DFT results

BaO₆Rh₂ in P-31m, No. 162
functional: r2SCAN
volume: 14.7 Å³ per atom